DFT results

Task: estimate the RPBE//rev-vdW-DF2 result for the reaction step from MoOCl4* and AlH2* to MoOCl3* and AlH2Cl* on the Mo(110) facet (remark: this method puts whole depositions too far uphill).
Answer: Δ_rE for separately adsorbed species -0.97 eV

Task: estimate the r²SCAN+rVV10//rev-vdW-DF2 result for the reaction CHCHC(CC)CHCHCC* → CCHC(CC)CHCHCC* + H* on Ru(0001) (remark: not checked against measurements).
Answer: Δ_rE for separately adsorbed species -0.39 eV

Task: estimate the optB88-vdW//r²SCAN+rVV10 result for the reaction O-[C3H9Si]* + MoCl5 → O-MoCl4* + [C3H9Si]Cl at a full inhibitor layer of (dimethylamino)trimethylsilane (bound by SiMe3(NMe2) + H* → SiC3H9* + C2H7N; 2.0 per nm²) on β-Si3N4(0001) with 6.0 OH and 6.0 NH per nm² (1.50 nm² cell) (remark: not checked against measurements; the separated products may be too high; the slab has a lower form).
Answer: ΔE, separated reactants → separated products 0.27 eV